* (101)-oriented α-cristobalite SiO₂ with 4.9 single surface silanol groups per square nanometer, etch step (*O)3Si(CH3) + H2O(g) → (*O)2Si(CH3)(OH) + *OH (H2O breaking the Si-O back bond), 1.63 nm² cell: RPBE//r2SCAN+rVV10 (remark: not checked against measurements) adsorption energy before reaction (negative if bound) -0.26 eV, reaction energy (from the separated reactants to the product) 0.40 eV, reaction energy (from the separated reactants to the product, at the best site found) 0.35 eV
* a-Si₃N₄ surface at coverages of 4.3 nm⁻² for NH₂ and 4.3 nm⁻² for NH, etch step (*N)2(*NH)SiF + HF(g) → (*N)2SiF2 + *NH2 (HF breaking the Si-N back bond (to *NH), with a neighbouring group of the surface as the proton's relay), at the Si that starts bonded to F at 1.61, N at 1.70, N at 1.78 and N at 1.82 Å, whose 1.70 Å bond breaks, 1.16 nm² cell: HSE06-D3(BJ)//r2SCAN+rVV10 (remark: not checked against measurements; one patch of a glass that a learned potential made; one site of one small amorphous model; the surface is metastable, as it has a lower form) adsorption energy before reaction (negative if bound) -0.65 eV
* H-terminated Si(001)-(2×1) except at the reaction site, reaction SnH4(g) → SnH3* + H* (dissociative adsorption) at the two atoms of one dimer (bare Ge and bare Ge), 2.36 nm² cell: RPBE//r2SCAN+rVV10 (remark: not checked against measurements) adsorption energy before reaction (negative if bound) -0.04 eV, reaction energy (from the separated reactants to the product) -1.44 eV
* H-covered Si(001)-2×1, strained by +1.5% in its plane, reaction Si2H6(g) + H* → SiH3* + SiH4(g) (exchange with a surface group; the molecule's Si atom gives one of its own H atoms to the leaving group, and takes the surface's) at a surface Si atom, 2.44 nm² cell: r2SCAN+rVV10 (remark: not checked against measurements) adsorption energy before reaction (negative if bound) -0.36 eV, reaction energy (from the separated reactants to the separated products) -0.29 eV, reaction energy (from the separated reactants to the adsorbed products, before desorption) -0.44 eV, desorption energy of the gaseous product 0.15 eV
* otherwise H-terminated 4H-SiC(0001̄) with bilayer steps, reaction Al(CH3)3(g) → Al(CH3)2* + CH3* (dissociative adsorption; Al(CH3)2 goes to the C atom and CH3 to the Si atom) at an atom of a step's edge and a top atom bonded to it (bare Si and bare C), 2.62 nm² cell: ωB97M-V//r2SCAN+rVV10 (remark: not checked against measurements) adsorption energy before reaction (negative if bound) -1.73 eV, reaction energy (from the separated reactants to the product) -3.47 eV
* hydroxylated monoclinic HfO2(-111), with 2.3 terminal OH and 2.3 bridging OH per nm², reaction O-H* + WF6 → O-WF5* + HF (first ligand exchange), 1.31 nm² cell: r2SCAN+rVV10 (remark: not checked against measurements; other bonds change too) adsorption energy before reaction (negative if bound) -2.84 eV, reaction energy (from the separated reactants to the separated products) -2.16 eV, reaction energy (from the separated reactants to the adsorbed products, before desorption) -2.18 eV
* Ir(111) surface, no adsorbates or surface termination groups, reaction MoF6 → MoF5* + F* (dissociative adsorption), 1.02 nm² cell: rev-vdW-DF2//r2SCAN+rVV10 (remark: not checked against measurements) adsorption energy before reaction (negative if bound) -0.45 eV, reaction energy (from the separated reactants to the product, at the best site found) -0.28 eV
* GaN(0001) with co-adsorbed H on surrounding sites, reaction H2(g) + CH3* → H* + CH4(g) (exchange with a surface group; the molecule's H atom bonds to the surface group's C atom, and the rest of the molecule stays on the surface) at a surface Ga atom, H on three top atoms in four, a neighbouring Ga bears H, 1.05 nm² cell: HSE06-D3(BJ)//r2SCAN+rVV10 (remark: not checked against measurements) adsorption energy before reaction (negative if bound) -0.24 eV, reaction energy (from the separated reactants to the separated products) -0.14 eV, reaction energy (from the separated reactants to the adsorbed products, before desorption) -0.50 eV, desorption energy of the gaseous product 0.36 eV
* Pt(111) surface, no adsorbates or surface termination groups, reaction RuO4 → RuO3* + O* (dissociative adsorption), 1.07 nm² cell: RPBE//r2SCAN+rVV10 (remark: not checked against measurements; a structure isn't fully relaxed; its electronic state is in doubt) adsorption energy before reaction (negative if bound) -0.49 eV
* H-covered AlN(0001) with a 2×2 N-adatom reconstruction, reaction Al(CH3)3(g) + H* → Al(CH3)2* + CH4(g) (exchange with a surface group; the molecule's C atom bonds to the surface group's H atom, and the rest of the molecule stays on the surface) at a surface N adatom, 1.00 nm² cell: rev-vdW-DF2//r2SCAN+rVV10 (remark: not checked against measurements) adsorption energy before reaction (negative if bound) -1.55 eV, reaction energy (from the separated reactants to the separated products) -1.27 eV, reaction energy (from the separated reactants to the adsorbed products, before desorption) -1.44 eV, desorption energy of the gaseous product 0.18 eV